Simulation summary

Q: What does ωB97X-D3(BJ) give for the gas-phase reaction SiCl(CH3)3 + cyclo[NHSiH2NHSiH2] → Si(CH3)3(NHSiH2NHSiH2Cl) (second reactant: a molecular model of a silazane ring of two Si; surface modeled: silicon nitride)?
A: The bond length r(Si–Cl) (reactant 1, reacting bond) is 2.08 Å, the Mayer bond order (MBO) of the reactive Si–Cl bond in the first reactant is 1.09 and the Hirshfeld partial charge on the Si atom of the first reactant is 0.39 e.

Q: What does r²SCAN+rVV10 give for perovskite SrTiO3 with 4 Ba for Sr in 8 formula units (one quasi-random cell, stress-free, space group Cc, pseudocubic axes a ≤ b ≤ c) (remark: not checked against measurements; omits the quantum motion that keeps real SrTiO3 non-polar; includes local shifts around the defects)?
A: The avg. Ti polar shift ∥ a is 0.071 Å, the b component of the average Ti polar displacement is 0.071 Å and the average polar displacement of Ti along c is 0.085 Å.

Task: estimate the B3LYP-D4/C-PCM result for the third intermediate in the aqueous cleavage of the Si-O bond of Si(OH)F2-OSiH3 (a cluster model of SiO2) by water (3 further explicit waters, in pure water, associative path; at this point: adduct).
Answer: internuclear distance of the scissile Si–O bond to the leaving group 1.865 Å

Q: What does LAK on r²SCAN geometries give for an In atom (bonded to 6 O; 2.73 Å from the defect) at interstitial H (charge +1; as a hydroxyl; nearest metals In at 2.5 Å, In at 2.6 Å, In at 2.7 Å, In at 2.7 Å and In at 2.7 Å) in glassy In2O3 (remark: such values missed their lab check, which had only other elements; a learned potential made the glass)?
A: The ¹¹⁵In NQCC (C_Q) is 354 MHz.

Q: What does PBEsol ΔSCF on r²SCAN+rVV10 geometries give for an N atom (in C7H18NSi, which has no bond to the surface; bonded to H, 2 C and Si; donating an H bond to O) of reacted trimethyl(pyrrolidino)silane (turned into C7H18NSi (with H from the slab, with no bond to the surface)) on amorphous SiO2 with 4.1 OH groups/nm² (adsorbed at a surface density of 0.69 × 10¹⁴ per cm²) (remark: its lab check passed, but had no case like this; one small patch, and a learned potential made the glass; the surface is metastable, as it has a lower form; other products may be lower)?
A: The nitrogen 1s ionisation energy referred to the adsorbate-free surface's vacuum level after calibration against a single measured line is 405.82 eV.

Task: estimate the HSE06 on r²SCAN geometries result for a Ga atom (bonded to 4 O; 3.67 Å from the defect) at an O vacancy (charge 0; the missing O was bonded to 3 Ga; nearest metals Ga at 1.5 Å, Ga at 1.6 Å, Ga at 2.2 Å, Ga at 3.4 Å and Ga at 3.7 Å) in a-GaZnO (Ga:Zn = 5:1) (remark: such values missed their lab check; a learned potential made the glass).
Answer: ⁷¹Ga QCC (C_Q) -18.0 MHz

Task: estimate the DFT-HSE06 result for Ti at an interstitial site (Ti_i) in 4H-carborundum (4H polytype, charge 0, spin 1, about Cs symmetry, nucleus: Si with 4 C at 1.79 to 1.99 Å and 1 Ti at 2.22 Å, 2.22 Å from the atom with the most spin, mean of 2 alike) (remark: the ground state is unsure; the isotropic part lacks core polarization).
Answer: smallest-magnitude principal value of the ²⁹Si hyperfine tensor 0.82 MHz, intermediate-magnitude principal value of the ²⁹Si hyperfine tensor -1.93 MHz and ²⁹Si principal hyperfine coupling constant of largest magnitude -8.71 MHz

Q: What does ωB97M-V//ωB97X-D3(BJ) give for the gas-phase ion-pair formation e⁻ + Ru(allyl)Cl(CO)2 → Ru(allyl)(CO)2⁺ + Cl⁻ + e⁻ (remark: not checked against measurements)?
A: The 0 K thermochemical threshold energy is 6.72 eV.

Q: What does r²SCAN+rVV10//rev-vdW-DF2 give for the reaction SiI3N(CH3)2* → N(CH3)2* + SiI3* on Si-terminated C54-TiSi2(111) (remark: not checked against measurements)?
A: The reaction energy at infinite separation of the adsorbed species is -0.81 eV.

Q: What does PBEsol on rescaled r²SCAN geometries give for interstitial O in Cu (Fm-3m) (under 1 bar each of H2O and H2, if no compound forms) (remark: the same calculation in r2SCAN missed its lab check on heats of solution)?
A: The log₁₀ c_eq (dissolved O atoms per host atom, T = 100 °C) is -38.5, the log₁₀ c_eq (dissolved O atoms per host atom, T = 400 °C) is -22.2 and the log₁₀ c_eq (dissolved O atoms per host atom, T = 800 °C) is -14.5.

Task: estimate the harmonic transition-state theory on r²SCAN+rVV10//rev-vdW-DF2 result for BH3* → BH2* + H* on Rh(111) already carrying 4.0 × 10¹⁴ Cl adatoms/cm² (surface cell area 1.01 nm²) (remark: the same calculation in rev-vdW-DF2 missed its lab check on clean surfaces' barriers; the slab's lower magnetic state isn't used).
Answer: 200 °C forward rate constant, log10(k/s⁻¹) 12.2, 300 °C forward rate constant, log10(k/s⁻¹) 12.5, 400 °C forward rate constant, log10(k/s⁻¹) 12.7 and log10 of the reverse rate coefficient in s⁻¹ per surface site at 300 °C, for unit coverages of the reacting species 11.7

Task: estimate the PBEsol + non-self-consistent spin-orbit coupling on rescaled r²SCAN geometries result for a free-standing (100) nanofilm (thickness 1.21 nm) of tetragonal niobium monoarsenide (I41md, tetragonal) (7 ML, T = 300 K, I ∥ [010]) (remark: not checked against measurements; functionals differ widely on its moments).
Answer: ballistic conductance divided by width (G_b/W) 3.98 G₀/nm, Sharvin conductance per unit area 0.256 ×10¹⁵ S/m², (G_bal/A)/(G_bal/A)_bulk 5.52 and σ/σ_bulk (same constant τ) 2.19